First-principles data

When a Zn atom (bonded to 4 O; 2.16 Å from the defect) at an O vacancy (charge +2; the missing O was bonded to 2 In and 2 Zn; nearest metals In at 2.0 Å, Zn at 2.2 Å, Zn at 2.3 Å, Ga at 3.4 Å and Ga at 3.8 Å) in InGaZnO4 in a low-density amorphous state at 5.24 g/cm³ is calculated with LAK on r2SCAN geometries (remark: such values missed their lab check; a learned potential made the glass; includes a lasting rearrangement of the glass), the ⁶⁷Zn NMR quadrupolar coupling parameter C_Q is 38.9 MHz.